DFT results

Crystal & System & Method & Remark & Result \\
\hline
Hf$_{0.5}$Zr$_{0.5}$O$_{2}$:Zn (Pca2₁, 3.12% cation-site substitution, 1.56% of O sites vacant for charge balance) & film orientation (001), biaxial strain +2%, one Zr$_{16}$Hf$_{15}$ZnO$_{63}$ SQS, switching path: uniform, via tetragonal & LDA & not checked against measurements; the tetragonal structure is no minimum here, so the path may pass by others & energy of the reversed state relative to the start, with the dopants left in place 8.4 meV per formula unit; spontaneous polarization (half the charge switched along c) 46.2 μC/cm² \\
polar orthorhombic (Pca21) Hf0.5Zr0.5O2 with La on 6.25% of the cation sites and Ta on 6.25% of the cation sites & (001) film at 0% biaxial strain, one quasi-random Hf14Zr14La2Ta2O64 cell, uniform polarization reversal through the tetragonal structure & r²SCAN+rVV10 & not checked against measurements & energy of the reversed state relative to the start, with the dopants left in place -7.3 meV per formula unit; spontaneous polarization (half the charge switched along c) 50.9 μC/cm² \\
ZrO$_{2}$:(Zn,Mo) in the polar Pca2₁ phase, on 6.25% and 6.25% of cation sites respectively & no applied stress, one quasirandom Zr$_{28}$Zn$_{2}$Mo$_{2}$O$_{64}$ supercell, single-domain homogeneous reversal by way of the T phase (P4_2/nmc) & LDA & not checked against measurements; the tetragonal structure is distorted & energy of the reversed state relative to the start, with the dopants left in place -1.7 meV per formula unit; spontaneous polarization (half the charge switched along c) 55.6 μC/cm² \\
polar orthorhombic (Pca21) Hf$_{0.5}$Zr$_{0.5}$O$_{2}$ with Y on 3.12% of the cation sites and H on 1.56% of the anion sites & unstressed, a single quasi-random Zr$_{16}$Hf$_{15}$YO$_{63}$H supercell, uniform P reversal in which polar and spacer layers trade places & PBEsol & not checked against measurements & energy of the reversed state relative to the start, with the dopants left in place 10.1 meV per formula unit; spontaneous polarization (half the charge switched along c) 52.8 μC/cm² \\
Pca2₁ ZrO$_{2}$ with 6.25% Sn on the cation sites & (001)-oriented film at -2% epitaxial strain, biaxial, one Zr$_{30}$Sn$_{2}$O$_{64}$ special quasirandom structure, uniform switching through the Pbcm phase, oxygen ions passing through the cation planes & LDA & not checked against measurements & energy of the reversed state relative to the start, with the dopants left in place 0.2 meV per formula unit; spontaneous polarization (half the charge switched along c) 66.6 μC/cm² \\
HfO$_{2}$:(Y,P) in the polar Pca2₁ phase, on 6.25% and 6.25% of cation sites respectively & zero pressure, single Hf$_{28}$Y$_{2}$P$_{2}$O$_{64}$ SQS realization, uniform (no nucleation or domain walls) switching via Pbcm with through-plane O displacement past the cations & LDA & not checked against measurements & energy of the reversed state relative to the start, with the dopants left in place -1.0 meV per formula unit; spontaneous polarization (half the charge switched along c) 79.6 μC/cm² \\
HfO$_{2}$:Y (Pca2₁, 6.25% cation-site substitution, 1.56% of O sites vacant for charge balance) & uniform switching with polar-spacer interchange, (111) film, ε$_{biax}$ = +2%, one quasirandom Hf$_{30}$Y$_{2}$O$_{63}$ cell & r2SCAN & not checked against measurements & energy of the reversed state relative to the start, with the dopants left in place 8.0 meV per formula unit; spontaneous polarization (half the charge switched along c) 40.3 μC/cm² \\
La-substituted polar orthorhombic ZrO$_{2}$ with La on 6.25% of cation sites, having compensating vacancies on 1.56% and uncompensated vacancies on 3.12% of its O sites & unstressed, a single quasi-random Zr$_{30}$La$_{2}$O$_{61}$ supercell, uniform P reversal in which polar and spacer layers trade places & LDA & not checked against measurements; an electronic state is unsure & energy of the reversed state relative to the start, with the dopants left in place 28.3 meV per formula unit \\
HfO$_{2}$:(Y,Mo) in the polar Pca2₁ phase, on 6.25% and 3.12% of cation sites respectively & unstressed, a single quasi-random Hf$_{29}$Y$_{2}$MoO$_{64}$ supercell, uniform P reversal in which polar and spacer layers trade places & PBEsol & not checked against measurements & energy of the reversed state relative to the start, with the dopants left in place 1.5 meV per formula unit; spontaneous polarization (half the charge switched along c) 53.7 μC/cm² \\
wurtzite Al$_{0.67}$Sc$_{0.33}$N with 4.17% Mg and 4.17% Hf on the cation sublattice & cell relaxed to zero stress, single Al$_{28}$Sc$_{16}$Hf$_{2}$Mg$_{2}$N$_{48}$ SQS, all units switched together via the layered hexagonal phase & PBEsol & not checked against measurements & energy of the reversed state relative to the start, with the dopants left in place 6.5 meV per formula unit; spontaneous polarization (half the charge switched along c) 100.4 μC/cm² \\